Calculated properties

Calculations on ordered Ba0.5Ca0.5Mg2As2 in #65 with HSE06 yield a calculated VBM–CBM gap of 1.03 eV.

With HSE06@PBE, we obtain for MgCd2S3 in #156 a calculated VBM–CBM gap of 2.55 eV.

Calculations on Te2I in #12 (+2.25% shear strain between [001] and [010]) with vdW-DF-cx yield a calculated VBM–CBM gap of 0.32 eV. In the lab, unstrained Te2I (phase not stated) shows a band gap of 0.69 eV (single crystal, thermal gap from conductivity, electrical conductivity vs temperature).

With PBEsol, we obtain for Ta3Nb2Fe in Cmmm (spins alternating (110) planes) a calculated VBM–CBM gap of 0.00 eV.